Calculated properties

According to r²SCAN, intermetallic Sc$_{2}$MgGa$_{2}$ [#127] has an average vibrational frequency of the scandium atoms of 177 cm⁻¹, an average vibrational frequency of the magnesium atoms of 214 cm⁻¹ and an average vibrational frequency of the gallium atoms of 149 cm⁻¹.
According to r2SCAN + SOC, mobile electrons in KScH$_{2}$As$_{2}$O$_{8}$ [#15] has a Seebeck coefficient at 300 K and a carrier concentration of 1e+18 cm⁻³ of -423 μV/K, a Seebeck coefficient at 300 K and a carrier concentration of 1e+19 cm⁻³ of -231 μV/K, a Seebeck coefficient at 300 K and a carrier concentration of 1e+20 cm⁻³ of -79 μV/K and a Seebeck coefficient at 300 K and a carrier concentration of 1e+21 cm⁻³ of -20 μV/K.
At the HSE06 + SOC level, valence-band holes in cesium chlorate [#160] shows a Seebeck coefficient at 900 K and a carrier concentration of 1e+18 cm⁻³ of 798 μV/K, a Seebeck coefficient at 900 K and a carrier concentration of 1e+19 cm⁻³ of 599 μV/K, a Seebeck coefficient at 900 K and a carrier concentration of 1e+20 cm⁻³ of 401 μV/K and a Seebeck coefficient at 900 K and a carrier concentration of 1e+21 cm⁻³ of 206 μV/K.
According to r2SCAN+rVV10, Sb$_{4}$Te$_{3}$ [#166] has an average linear CTE at 100 K of 14.0 ppm/°C, an average linear CTE at 200 K of 15.0 ppm/°C, an average linear CTE at 300 K of 15.2 ppm/°C, an average linear CTE at 400 K of 15.3 ppm/°C and an average linear CTE at 500 K of 15.2 ppm/°C.
According to HSE06 + SOC, mobile electrons in NaCa$_{4}$(BO$_{3}$)$_{3}$ [#40] has a Seebeck coefficient at 600 K and a carrier concentration of 1e+18 cm⁻³ of -509 μV/K, a Seebeck coefficient at 600 K and a carrier concentration of 1e+19 cm⁻³ of -313 μV/K and a Seebeck coefficient at 600 K and a carrier concentration of 1e+20 cm⁻³ of -136 μV/K.
According to r2SCAN + SOC, lead(IV) sulfide [#140] (remark: The undoped crystal's own electrons and holes change the coefficient by 10 μV/K or more up to 10¹⁸ per cm³ at 300 K, up to 10¹⁹ at 600 K and up to 10¹⁹ at 900 K, and the second set's often at heavier doping and lower temperature too. Those values, of which some even have their sign reversed, hang on the gap, and on giving electrons and holes the same relaxation time. r2SCAN usually makes a gap too narrow. HSE06 gives these bands a gap of 0.25 eV) has an intrinsic Seebeck coefficient along the a axis at 300 K of -76 μV/K, an intrinsic Seebeck coefficient along the a axis at 600 K of -72 μV/K, an intrinsic Seebeck coefficient along the a axis at 900 K of -58 μV/K, an intrinsic S$_{cc}$(300 K) of -4 μV/K, an intrinsic S$_{cc}$(600 K) of -7 μV/K and an intrinsic S$_{cc}$(900 K) of -21 μV/K.
At the r²SCAN level, Pu(SeO3)2 [P21/c] shows a Pu root mean square displacement (1D RMSD) at 298 K of 0.083 Å, a Se root mean square displacement (1D RMSD) at 298 K of 0.091 Å and an O root mean square displacement (1D RMSD) at 298 K of 0.121 Å.
According to r²SCAN, keatite (SiO2) [P43212] has a formation energy relative to the convex hull of 11 meV/atom, an E$_{coh}$ per atom of 6.46 eV/atom and a density ρ of 2.44 g/cm3. In experiments on SiO2 (amorphous, fused quartz fiber), the density is 2.2 g/cm³. In experiments on SiO2 (phase not stated), the cohesive energy is 6.41 eV per atom.